gas-phase protolysis Ti(N(CH3)2)3Cp + N2H4 → Ti(N(CH3)2)2(NH2NH)Cp + HN(CH3)2 by PW6B95-D3(BJ)//ωB97X-D3(BJ) (remark: the same calculation in ωB97M-V missed its lab check on activation energies) => 298 K activation enthalpy for the singlet channel measured from the separated-reactant asymptote 62.7 kJ mol⁻¹
amorphous InGaO_x (In/Ga = 1/1), O atom (bonded to 3 In and 1 Ga; 3.37 Å from the defect) at interstitial H (charge +1; as a hydroxyl; nearest metals In at 2.5 Å, Ga at 2.7 Å, In at 2.7 Å, In at 2.8 Å and Ga at 2.9 Å) by LAK on r²SCAN geometries (remark: such values missed their lab check; a learned potential made the glass) => C_Q(¹⁷O) 2.27 MHz
beta-Ga$_2$O$_3$ [C2/m, monoclinic], N substitutional on O, charge +1, at a 3-fold site of O, Cs symmetry, atom: the defect's N, with 1 O and 3 Ga as neighbours by r2SCAN => Einstein wavenumber ν̃_E in the stiffest direction with the remaining atoms held fixed 651 cm⁻¹, Einstein wavenumber along the intermediate principal axis (all other atoms fixed) 646 cm⁻¹, lowest principal Einstein frequency of the atom with the rest of the lattice held fixed 578 cm⁻¹
cluster of 4 Ag atoms on W(110) precovered with 0.5 ML of O at threefold sites in a (2×1) pattern, lowest form found, unreacted with the surface by RPBE (remark: the same calculation in r2SCAN+rVV10 missed its lab check; a larger cell may hold a lower, longer shape) => E$_b$ = [n E$_{adatom}$/slab − E$_{cluster}$/slab − (n − 1) E$_{slab}$]/n 0.04 eV, energy cost of splitting off one atom as an isolated adatom -0.11 eV, E$_f$/atom, referenced to the bulk metal 0.36 eV, cluster binding energy per atom with respect to atoms in vacuum (> 0 if bound) 1.65 eV, energy required to break up into separate 2- and 2-atom clusters on the surface -0.11 eV
tungsten diffusion along the (11$\bar{2}$2)[1$\bar{1}$00] symmetric tilt grain boundary in hexagonal close-packed ruthenium by PBEsol (remark: the same calculation in r2SCAN missed its lab check) => W_Ru–V_Ru pair migration barrier along [1$\bar{1}$00] 2.12 eV, W_Ru–V_Ru pair migration barrier along [11$\bar{2}$$\bar{3}$] 1.43 eV
cubic HfN [Fm$\bar{3}$m, cubic], free-standing 1.35 nm thick (100) film, 6 atomic layers by PBEsol on rescaled r²SCAN geometries (remark: not checked against measurements) => per-atom excess energy E$_{exc}$ vs. bulk (0 K) 0.178 eV/atom, surface excess energy based on nominal area at 0 K 1.70 J m⁻²
C-type La$_2$O$_3$, Sb substitutional on La, on the 8a site with 6 O neighbours at a mean 2.45 Å by r²SCAN with HSE06 band edges (remark: r2SCAN misplaces the host's 4f levels; the host's gap may be too narrow) => ε(+2/0) − E$_v$ 2.74 eV, E$_c$ − ε(+2/0) 2.18 eV, ε(0/-2) − E$_v$ 3.89 eV, E$_c$ − ε(0/-2) 1.04 eV
reaction SiH2Cl2* → SiH2Cl* + Cl* on Si-terminated MnP-type RhSi(011) (axes b < a < c) precovered with 4.4 PF3 per nm², 1.58 nm² cell by rev-vdW-DF2 (remark: this method missed its lab check on clean surfaces' barriers) => forward activation barrier from the adsorbed reactant 1.44 eV, transition-state energy relative to the separately adsorbed products 1.87 eV, transition-state energy relative to the gas-phase reactant 1.13 eV
surface reaction Al(CH$_3$CH(CH$_2$)CH$_3$)(ad) + H(ad) → Al(ad) + CH$_3$CH(CH$_3$)CH$_3$(ad) on Al-terminated Ni$_2$Al$_3$ (10$\bar{1}$1) by RPBE//rev-vdW-DF2 (remark: this method puts whole depositions too far uphill) => ΔE of reaction with adsorbates at infinite separation 0.07 eV
anatase TiO2 [I41/amd], Mn on Ti's site, net spin 2 μB at charge +1 and 3 μB at charge 0 by DD-r²SCAN (remark: the same atoms are lower as another defect; the spin is unsure; may be a broken-symmetry spin state; the host itself traps this carrier about as well) => ε(+1/0) − E$_v$ 0.91 eV, E$_c$ − ε(+1/0) 3.06 eV
one bismuth atom on free-standing monolayer 1H-WS$_2$ with oxygen in place of one sulfur of the upper face, where it lands from below by r²SCAN+rVV10 => Bader partial charge of bismuth 0.10 e, Bi magnetic moment (Hirshfeld) 2.70 μB, net spin moment 3 μB, shortest Bi–S interatomic distance 3.61 Å
Si–H-terminated α-cristobalite SiO$_2$(101) (4.9 Si–H nm⁻²), one impact of a neutral 25 eV Ar atom, incident along the normal, aimed at a point 0.1 Å from the highest Si atom, on a line that passes 0.68 Å from H 1.3 Å above the top and 0.10 Å from Si at the top, slab at 0 K, depths below the host's highest atom, negative above it by r²SCAN molecular dynamics (remark: the total energy wasn't well conserved; one trajectory, not a mean) => potential energy gain after 1.2 fs 0.00 eV, potential energy gain after 7.1 fs 0.15 eV, potential energy gain after 13 fs 1.09 eV, potential energy gain after 19.7 fs 3.04 eV, potential energy gain after 26.2 fs 8.12 eV, potential energy gain after 31.6 fs 13.55 eV
HfO2 [Pca21], Ta on Hf's site next to Y on Hf's site, charge +1, spin 1/2, about C1 symmetry, nucleus: Hf with 7 O at 2.08 to 2.25 Å, 2.11 Å from the atom with the most spin by PBEsol on HSE06 geometries (remark: the electron may be partly the host's own) => spin density integrated over the atom's Voronoi cell -0.008 electrons
alpha-Al$_2$O$_3$ [R$\bar{3}$c, rhombohedral], Re substitutional on Al, net spin 3 μB at charge +1 and 2 μB at charge 0 by HSE06 (remark: such barriers missed their lab check, and real ones can be far lower) => Marcus barrier for electron capture in charge state +1 1.22 eV
F⁻ attack on the germanium model cluster Ge(GeH$_3$)(OH)$_2$-GeH$_3$ with Ge–Ge bond rupture in aqueous solution, 4 further explicit waters, etchant at 1 mol/L, an alternative to the lowest path found, direct path with no adduct by ωB97M-V/SMD//B3LYP-D4 (remark: this method missed its lab check; ωB97M-V's barriers for Ge and SiGe are far above those from measured etch rates) => Gibbs free energy barrier at 25 °C (largest rise from the reactants or any preceding minimum) 110.2 kJ mol⁻¹
parallel bilayer of Sb2Te3 in AbCaB AbCaB stacking, sites lettered from the bottom, anions in capitals by HSE06 on r²SCAN+rVV10 geometries (remark: not checked against measurements) => energy of the top of the valence band measured from the vacuum level on the upper side, at 0.08 of the distance from Γ to K -4.997 eV, share of the VBM partial charge density in layer 1 from the bottom 50 %, share of the VBM partial charge density in layer 2 from the bottom 50 %, CBM energy at the Γ point referenced to the top-surface vacuum level -4.179 eV, contribution of layer 1 from the bottom to the conduction band minimum 50 %, contribution of layer 2 from the bottom to the conduction band minimum 50 %